Relaxed structures from a DFT study of interstitial Si near the interface of SiO2 on Si3N4

They can include metastable forms and reference structures, such as a clean host or a free molecule. Learned potentials proposed many of the starting structures, and made any amorphous part.

A periodic cell (H22N162O150Si195, charge -2), relaxed in HSE06:
529
Lattice="11.3 11.3 0 -11.3 11.3 0 0.0291 0.0511 25.4063" pbc="T T T"
O 8.433 8.846 0.033
O -4.976 10.145 0.139
Si -4.401 8.626 0.214
O 6.311 10.133 0.163
N 1.803 6.444 0.341
Si 6.883 8.616 0.276
Si -8.07 9.727 0.31
Si 3.23 9.723 0.328
O -0.775 10.576 0.304
O -2.287 5.901 0.353
N -0.568 7.864 0.425
O 10.523 10.581 0.353
N 1.82 17.778 0.369
O -2.216 17.101 0.462
N -0.565 19.161 0.459
Si -1.647 2.241 0.706
Si -1.651 13.548 0.692
O 5.008 5.914 0.838
N -7.085 8.368 0.803
N 4.21 8.356 0.827
O 5.023 17.224 0.779
N 1.697 9.247 0.9
N 1.695 20.566 0.894
O -0.198 2.935 0.969
O -0.209 14.253 0.96
Si 1.175 2.017 1.108
N -7.503 11.138 1.1
N 3.79 11.14 1.115
Si 1.164 13.331 1.057
Si -5.152 16.1 1.113
Si 6.146 16.093 1.069
N -2.984 3.086 1.296
Si -5.772 10.902 1.287
Si 5.519 10.899 1.304
N -2.983 14.384 1.304
Si 3.498 15.134 1.325
Si 3.504 3.822 1.367
Si -1.278 6.615 1.395
Si -1.25 17.914 1.455
N -5.014 12.327 1.636
N 6.283 12.326 1.636
O -8.726 13.84 1.742
O 2.565 13.853 1.679
N 5.108 14.808 1.716
N -4.644 7.966 1.806
N -2.019 12.157 1.812
N -6.186 14.809 1.765
N 6.641 7.958 1.863
Si -0.657 11.117 1.86
Si 10.635 11.124 1.907
N 9.278 12.166 1.851
N -0.088 5.507 2.004
Si 1.536 6.126 1.966
N -0.049 16.817 2.046
Si 1.563 17.44 1.989
Si -3.502 12.885 2.08
Si 7.789 12.893 2.085
N 0.694 12.18 2.205
N 0.688 0.878 2.254
N 2.753 16.267 2.348
N 2.725 4.963 2.354
N -4.176 5.281 2.42
Si -6.241 8.411 2.357
Si 5.042 8.407 2.389
N -4.169 16.577 2.462
Si 1.315 9.185 2.581
Si 1.325 20.498 2.587
Si -5.754 13.444 2.745
Si 5.53 13.455 2.722
Si -3.256 3.893 2.796
N -0.307 9.77 2.846
N -6.073 10.045 2.802
N 5.213 10.047 2.823
Si -3.241 15.186 2.809
Si -3.89 6.923 2.937
N -2.137 7.105 2.889
H -1.019 9.053 2.923
Si -7.519 11.011 2.896
Si 3.767 11.014 2.898
N -2.128 18.413 2.927
N -0.298 21.068 2.877
Si -3.887 18.22 2.978
H -1.005 20.346 2.957
N 1.483 7.535 3.08
N 1.499 18.851 3.092
N -4.192 13.831 3.423
N 7.084 13.851 3.413
H 3.646 18.177 3.447
Si -0.316 4.622 3.457
H 3.638 6.867 3.478
N -8.897 10.187 3.526
N 2.389 10.179 3.52
Si -0.297 15.924 3.485
N 4.317 12.569 3.636
N -1.806 3.852 3.735
N -6.875 7.477 3.667
N 4.407 7.48 3.701
N -6.967 12.552 3.655
N 0.893 14.722 3.748
N 0.874 3.426 3.757
Si 0.72 12.99 3.817
N -1.792 15.158 3.752
Si 2.398 15.537 3.849
Si 0.71 1.696 3.852
Si 2.381 4.234 3.858
H -1.57 1.876 4.112
H -1.552 13.204 4.089
N -0.83 12.586 4.425
N -0.834 1.289 4.469
Si -1.638 6.72 4.526
N -0.135 5.998 4.643
N -4.467 7.38 4.563
N 6.83 7.382 4.597
Si -1.634 18.021 4.56
N 2.416 5.66 4.739
Si 1.35 6.914 4.721
N 2.422 16.966 4.729
N -0.127 17.304 4.672
Si 1.356 18.222 4.731
N -9.332 12.445 4.915
N 1.968 12.44 4.896
N 3.438 3.521 4.997
N 3.442 14.825 5
N -2.854 5.559 5.112
Si -6.049 7.205 5.144
Si -9.402 10.721 5.107
Si 1.893 10.716 5.097
Si -7.766 13.159 5.113
Si 3.531 13.161 5.102
N -2.858 16.863 5.125
Si 5.246 7.205 5.168
H -3.873 13.764 5.192
H 7.413 13.768 5.194
Si -2.269 4.02 5.447
Si -2.27 15.328 5.463
N 0.32 10.419 5.655
N 0.331 21.718 5.682
N -2.034 7.789 5.829
Si -1.023 11.615 5.756
Si 10.283 11.609 5.794
Si -3.51 6.856 5.909
Si -3.513 18.153 5.937
N -2.032 19.08 5.867
Si 3.313 4.984 5.964
N 4.871 5.663 6.024
N -3.24 14.02 5.958
N 8.06 14.015 5.951
Si 3.317 16.293 5.959
N 4.877 16.967 6.008
N 1.861 7.697 6.204
N -8.227 10.148 6.249
N 3.067 10.141 6.24
N 1.868 19.004 6.21
H -0.434 4.978 6.344
N -2.389 10.692 6.253
N 8.919 10.682 6.278
H -5.754 10.667 6.447
H 5.548 10.665 6.419
H -0.451 16.311 6.364
N -6.233 8.274 6.537
N -1.109 4.279 6.629
N 5.062 8.275 6.555
N -7.122 12.837 6.694
N 4.183 12.832 6.676
N -1.126 15.614 6.654
Si -7.937 8.526 6.792
Si 3.354 8.521 6.796
Si -2.009 9.097 6.873
Si -2.009 20.389 6.907
Si -7.027 11.137 6.988
Si 4.277 11.13 6.966
N -0.569 0.847 7.331
N -0.578 12.165 7.288
N 2.281 5.165 7.368
N -4.293 6.562 7.383
Si 0.345 10.653 7.361
N 2.289 16.485 7.364
Si -5.51 16.575 7.44
Si 5.801 16.577 7.422
N -4.301 17.856 7.407
Si 0.357 21.94 7.388
Si -3.838 13.798 7.545
Si 7.469 13.789 7.542
N 6.068 14.849 7.638
Si 1.831 6.791 7.73
N -3.609 9.17 7.716
N 7.686 9.163 7.737
Si -3.327 10.904 7.732
Si 7.97 10.898 7.748
N -5.241 14.848 7.652
Si 1.838 18.104 7.741
Si -4.971 8.141 7.837
Si 6.319 8.137 7.857
N -0.549 9.297 7.924
N -4.511 12.181 7.911
N 6.79 12.175 7.904
N -0.543 20.588 7.956
N -9.669 11.511 8.149
N 1.623 11.527 8.112
Si -6.627 13.854 8.096
Si 4.681 13.853 8.073
Si -1.044 3.785 8.224
N 0.591 14.474 8.248
Si -1.046 15.105 8.242
N 0.589 3.152 8.269
N 3.164 7.685 8.319
N 3.174 19.002 8.321
Si 0.532 1.492 8.427
Si 0.524 12.811 8.378
N -2.371 2.71 8.491
N -2.377 14.031 8.49
Si 1.954 4.066 8.63
Si 1.961 15.376 8.616
N -7.093 10.855 8.711
N 4.203 10.855 8.689
N 4.916 16.854 8.838
N 4.9 5.543 8.852
N 0.574 6.961 8.906
N -8.038 14.391 8.885
N 3.275 14.408 8.856
N 0.59 18.26 8.936
N -2.427 11.169 9.166
N 8.872 11.164 9.18
Si -5.642 11.683 9.237
Si 5.653 11.677 9.224
Si 0.24 8.617 9.27
Si 0.24 19.91 9.306
Si -6.991 7.026 9.431
Si 4.29 7.015 9.443
N -5.674 8.157 9.448
Si -8.714 10.979 9.447
Si 2.578 10.99 9.411
N -1.09 4.87 9.545
N 5.606 8.148 9.458
Si -1.904 12.77 9.556
Si 9.403 12.758 9.577
N -1.077 16.169 9.583
H -6.037 16.283 9.613
H 5.276 16.289 9.597
N -6.211 13.168 9.715
N 5.091 13.168 9.691
N 1.684 9.564 9.828
N -0.228 12.591 9.924
N 1.688 20.854 9.867
N -0.218 1.27 9.981
H -1.928 4.826 10.104
N 1.695 4.845 10.148
H -1.919 16.132 10.138
N 1.709 16.141 10.145
Si 0.231 5.753 10.165
Si 0.249 17.05 10.197
N 6.459 10.648 10.267
N -4.832 10.656 10.28
Si -7.746 13.606 10.425
Si 3.561 13.616 10.393
N 2.392 12.33 10.625
Si -3.25 11.191 10.661
Si 8.036 11.187 10.666
N -8.902 12.303 10.673
N -0.406 8.707 10.85
Si -5.426 9.149 10.832
Si 5.85 9.146 10.838
N -2.879 12.892 10.943
N -0.397 19.986 10.894
N 3.851 6.491 11.027
H -2.52 7.079 10.962
N 8.428 12.886 10.961
N 3.868 17.803 11.015
H -2.497 18.34 11.026
Si 2.905 5.032 11.35
Si 0.63 12.204 11.327
Si 2.928 16.336 11.328
Si 0.629 0.866 11.396
Si 1.159 9.24 11.434
Si 1.171 20.519 11.467
Si -1.351 7.563 11.709
N -7.654 14.786 11.714
N 3.663 14.792 11.684
N -0.168 6.269 11.777
N -0.129 17.558 11.83
Si -1.333 18.839 11.771
O -4.234 8.761 11.892
O 7.043 8.756 11.896
N -6.819 9.169 11.901
N 4.457 9.176 11.896
N 0.919 10.731 12.196
N -2.592 10.791 12.214
N 8.684 10.769 12.216
Si -7.531 7.638 12.308
Si 3.75 7.642 12.312
N 2.015 8.02 12.343
N -10.349 10.68 12.279
N 2.042 19.322 12.384
Si -2.233 12.509 12.46
Si 9.049 12.481 12.485
N -0.533 12.963 12.529
N -0.542 1.581 12.617
O 2.237 16.739 12.748
O 2.184 5.428 12.761
Si 1.106 6.636 12.883
O 5.604 16.045 12.904
Si 1.155 17.929 12.925
Si -3.84 9.943 12.985
Si 7.404 9.96 12.978
N -5.206 11.055 13.014
N 6.056 11.087 12.981
O -5.726 16.029 12.982
N -1.728 8.197 13.248
Si 4.506 14.864 13.241
Si -6.676 10.233 13.31
Si 4.599 10.245 13.314
Si -6.809 14.831 13.275
N -1.697 19.442 13.323
H -1.1 8.952 13.5
O -8.026 11.114 13.509
O 3.231 11.099 13.483
H -1.143 20.267 13.525
O -3.297 12.975 13.621
O 7.988 12.972 13.629
O -5.938 13.52 13.586
O 5.351 13.556 13.601
N -6.643 7.049 13.739
N 4.644 7.067 13.731
Si 1.651 10.815 13.732
O -3.848 6.761 13.817
Si -9.586 10.743 13.802
Si -5.281 5.962 13.887
Si -4.809 12.446 13.934
Si 6.465 12.454 13.938
O -3.872 18.043 13.932
Si -5.331 17.269 13.96
Si 0.091 13.293 14.066
Si 0.058 1.843 14.184
O 1.094 14.548 14.16
O 1.101 3.064 14.256
O 0.673 6.917 14.415
Si -2.886 7.929 14.473
O 1.262 9.484 14.492
O 0.968 12.019 14.518
O 0.856 18.192 14.504
Si -2.923 19.262 14.515
O 3.535 3.704 14.611
N -3.719 9.436 14.628
N 7.556 9.463 14.598
O -10.381 11.844 14.63
O 3.548 15.149 14.556
O 1.551 20.715 14.67
N -6.435 9.534 14.887
N 4.859 9.565 14.882
O -1.122 13.498 15.089
O -1.123 2.032 15.242
Si -6.764 7.904 15.239
Si 4.433 7.957 15.217
O -5.049 5.164 15.285
Si 1.337 8.11 15.332
O -4.899 11.822 15.443
O 6.371 11.835 15.431
Si 2.179 14.746 15.37
O -5.172 16.462 15.372
Si 2.196 3.264 15.451
O 2.881 7.732 15.518
Si 1.55 19.32 15.465
Si -4.994 10.182 15.612
Si 6.308 10.191 15.652
O 3.069 18.919 15.832
O -2.164 7.697 15.882
O -2.237 19.149 15.968
O 2.39 13.36 16.182
O -5.636 7.378 16.302
O 5.482 7.367 16.318
O -8.895 13.145 16.261
O 1.448 15.804 16.415
O 1.507 4.312 16.506
Si -4.91 5.953 16.691
O 0.573 8.428 16.687
Si -1.139 13.395 16.695
Si -5.063 17.294 16.759
Si -1.155 1.94 16.862
O -0.724 5.816 16.909
O -0.828 17.258 16.851
O 0.833 19.552 16.88
O 1.857 10.771 17.126
O -2.576 12.836 17.105
Si -1.948 6.812 17.218
O -5.101 9.945 17.22
O 6.351 9.912 17.205
O 0.053 12.494 17.221
O 8.692 12.712 17.233
O 0.07 1.003 17.346
O -3.426 6.105 17.316
Si 1.655 12.358 17.275
O -0.917 14.833 17.347
O -3.548 17.483 17.319
Si -2.083 18.187 17.252
Si -9.63 12.204 17.411
Si 0.118 16.058 17.355
O -0.831 3.377 17.484
Si 0.199 4.614 17.463
O -9.366 10.581 17.498
O 5.539 16.4 17.711
Si 1.246 9.411 17.9
O -5.815 16.427 17.86
Si 1.188 20.562 18.11
O 4.411 9.121 18.424
O -6.59 14.063 18.444
O 4.542 14.183 18.361
Si 3.091 8.131 18.474
Si -3.306 13.064 18.516
O -3.99 14.525 18.532
O -1.626 7.586 18.606
O -0.222 9.83 18.615
Si 5.498 10.375 18.637
Si -5.432 10.743 18.6
Si 7.766 12.817 18.573
O 7.154 14.347 18.592
O -6.897 11.415 18.706
O 6.668 11.727 18.738
O -4.443 11.98 18.704
O 2.197 12.956 18.677
Si 5.772 15.159 18.713
O -1.73 18.868 18.689
O -0.237 20.994 18.744
O 4.291 11.522 18.756
O -9.007 12.85 18.76
Si -5.454 15.171 18.79
O 0.504 16.336 18.886
O 0.625 4.91 18.975
Si -7.439 12.882 19.149
Si 3.767 12.963 19.102
O 2.081 19.718 19.196
Si -1.257 8.934 19.452
Si -1.37 20.184 19.584
O -2.704 9.609 19.747
O 8.885 12.672 19.747
O -2.225 12.78 19.677
O 8.543 9.622 19.879
O -5.232 9.821 19.922
O 5.974 9.818 20.146
O 5.743 15.935 20.137
O 3.832 17.886 20.193
O -5.412 15.729 20.292
Si 0.696 16.268 20.481
Si 2.49 18.772 20.464
Si 0.882 4.902 20.568
Si 2.746 7.34 20.605
O 3.999 6.27 20.692
O -7.327 13.219 20.721
O 3.871 13.429 20.655
O 1.795 15.123 20.747
O 2.043 3.787 20.815
Si -3.883 9.832 20.833
O 1.291 17.74 20.874
O 1.423 6.363 20.993
O -0.644 8.788 20.967
Si 7.328 9.843 20.954
Si 4.843 16.917 21.04
O -0.685 20.052 21.069
Si -2.287 12.271 21.212
Si 8.923 12.247 21.289
O -0.677 15.864 21.302
O -0.509 4.454 21.355
Si 5.061 5.319 21.361
O -3.588 11.308 21.491
Si 3.116 14.561 21.49
O -1.003 11.374 21.602
O 10.244 11.366 21.636
Si -8.044 14.368 21.604
O 7.673 11.275 21.693
O 2.852 19.741 21.726
O 3.048 8.336 21.913
O 3.978 15.867 21.926
O -2.307 2.39 22.041
O -5.506 6.534 21.956
O -3.999 8.693 21.987
O -2.317 13.688 22.007
O 7.308 8.632 22.067
Si -0.389 9.951 22.08
O 6.099 6.197 22.212
O -7.016 15.463 22.212
Si -0.473 21.261 22.155
O 1.19 10.221 22.33
O 1.108 21.559 22.401
Si -1.21 3.499 22.484
Si -1.266 14.843 22.453
Si -4.475 7.39 22.844
O -8.667 13.57 22.839
O 2.674 13.804 22.827
Si 6.936 7.343 22.963
Si -9.123 9.198 22.972
Si 2.25 9.183 22.981
O -0.01 14 22.998
O -0.021 2.608 23.105
O -3.21 6.459 23.263
O -1.111 9.455 23.452
O -3.014 17.888 23.471
O -1.166 20.755 23.528
Si 1.432 2.852 23.709
O -1.944 4.311 23.697
Si 1.409 14.261 23.677
O -1.992 15.584 23.705
O 1.521 4.531 23.757
O 1.289 8.167 23.821
O 1.444 15.938 23.777
O 1.28 19.436 23.814
O 3.719 6.487 24.039
O 3.683 17.85 24.012
O -8.082 9.818 24.068
O 3.223 9.864 24.107
Si -2.949 5.344 24.42
N -5.17 7.786 24.371
N 6.151 7.754 24.44
Si -2.902 16.65 24.508
Si 2.572 5.456 24.594
Si 2.549 16.812 24.591
H -1.736 13.121 24.725
H 9.558 13.097 24.747
O 1.503 13.204 24.906
O 1.545 1.843 24.975
O -4.358 4.746 25.014
Si -1.306 9.261 25.037
Si -6.572 7.167 25.121
O -4.341 16.088 25.063
Si -1.33 20.564 25.113
O 3.385 4.203 25.228
Si 4.733 7.144 25.156
O 3.367 15.546 25.189
O -2.835 8.896 25.3
Si 1.095 7.978 25.392
Si 1.087 19.288 25.403
